DFT results

| formula | space group | system | theory | result | expt. |
|---|---|---|---|---|---|
| Mn3As | Cmcm | - | DFT-r2SCAN | density 6.51 g/cm³; energy above competing phases -2 meV/atom; cohesive energy 3.41 eV/atom; states at Fermi level 0.57 per eV per atom | - |
| Ti(CO3)2 (titanium(IV) carbonate) | Pa-3 | - | DFT-r2SCAN | density 2.62 g/cm³; energy above competing phases 39 meV/atom; cohesive energy 6.09 eV/atom | - |
| MnIn24Si11S36 | P1 | - | r2SCAN+rVV10 | density 3.95 g/cm³; energy above competing phases 100 meV/atom; cohesive energy 3.78 eV/atom | - |
| epsilon-titanium monoxide | - | - | DFT-r2SCAN | density 5.17 g/cm³; energy above competing phases -70 meV/atom; cohesive energy 6.57 eV/atom; states at Fermi level 0.09 per eV per atom | TiO (fcc, Fm-3m): density = 4.95 g/cm³; TiO (phase not stated): cohesive energy = 1238.8 kJ/mol (standard enthalpy of atomisation at 298 K) |
| Mg2CoV2O8 | Cmce | - | r2SCAN+U | density 3.91 g/cm³; energy above competing phases -3 meV/atom | - |
| L12 Cu3Au | - | - | DFT-r2SCAN | density 12.36 g/cm³; energy above competing phases -10 meV/atom; cohesive energy 3.82 eV/atom; states at Fermi level 0.26 per eV per atom | - |
| In2Te5 (diindium pentatelluride) | C2/m | - | r2SCAN+rVV10 | density 5.94 g/cm³; energy above competing phases -6 meV/atom; cohesive energy 2.85 eV/atom | - |
| HgBeS2 | I-42d | - | DFT-r2SCAN | density 5.92 g/cm³; energy above competing phases 45 meV/atom; cohesive energy 3.23 eV/atom | - |
| Aurivillius-phase SrBi2Ta2O9 | Cmc21 | - | r2SCAN+rVV10 | density 8.84 g/cm³; energy above competing phases -25 meV/atom; cohesive energy 6.18 eV/atom | density = 8.785 g/cm³ (orthorhombic layered perovskite, theoretical density from lattice constants) |
| CaLaNi2Ge2 | P-3m1 | - | DFT-r2SCAN | density 5.96 g/cm³; energy above competing phases 50 meV/atom; cohesive energy 4.47 eV/atom; states at Fermi level 0.88 per eV per atom | - |
| Sr12Si12CO36 | P1 | no spin | DFT-r2SCAN | density 3.60 g/cm³; cohesive energy 6.20 eV/atom | - |
| Sr4Pd5Zn3 | P-6m2 | - | revTPSS | density 6.41 g/cm³; states at Fermi level 0.44 per eV per atom | - |
| La3BiO | Pm-3m | - | r2SCAN+rVV10 | density 8.27 g/cm³; energy above competing phases 101 meV/atom; cohesive energy 5.31 eV/atom; states at Fermi level 1.01 per eV per atom | - |
| spinel mercury indium sulfide | - | - | r2SCAN+rVV10 | density 5.74 g/cm³; energy above competing phases -32 meV/atom; cohesive energy 3.26 eV/atom | density = 5.79 g/cm³ (spinel) |
| Li2Mg3Cl8 | C2/m | - | r2SCAN+rVV10 | density 2.29 g/cm³; energy above competing phases 12 meV/atom; cohesive energy 3.66 eV/atom | - |
| KGdCuO3 | C2/m | - | r2SCAN+U+rVV10 | density 6.01 g/cm³; energy above competing phases -18 meV/atom | - |
| Cu13Ge2 | P-1 | - | DFT-r2SCAN | density 9.02 g/cm³; energy above competing phases 20 meV/atom; cohesive energy 3.87 eV/atom; states at Fermi level 0.26 per eV per atom | - |
| Ti3Re2Au | P4/mmm | - | DFT-r2SCAN | density 12.64 g/cm³; energy above competing phases -10 meV/atom; cohesive energy 5.93 eV/atom; states at Fermi level 0.58 per eV per atom | - |
| Bi3GaO6 | Cmc21 | - | DFT-r2SCAN | density 8.56 g/cm³; energy above competing phases 58 meV/atom; cohesive energy 4.11 eV/atom | - |
| Ag26CrF27 | Fm-3m | - | DFT-r2SCAN | density 6.99 g/cm³; energy above competing phases 47 meV/atom; cohesive energy 3.10 eV/atom; states at Fermi level 0.06 per eV per atom | - |
| CaMg7Zn16As16 | C2/m | - | B3LYP | density 5.00 g/cm³; energy above competing phases 47 meV/atom | - |
| In28Ga3SbO48 | P-1 | - | DFT-r2SCAN | density 6.96 g/cm³; energy above competing phases 28 meV/atom; cohesive energy 4.51 eV/atom | - |
| CdGa2GeN4 | I-42m | - | DFT-r2SCAN | density 6.48 g/cm³; energy above competing phases 47 meV/atom; cohesive energy 4.06 eV/atom | - |
| A15 Nb3Rh | - | - | DFT-r2SCAN | density 9.28 g/cm³; energy above competing phases -29 meV/atom; cohesive energy 6.47 eV/atom; states at Fermi level 0.56 per eV per atom | - |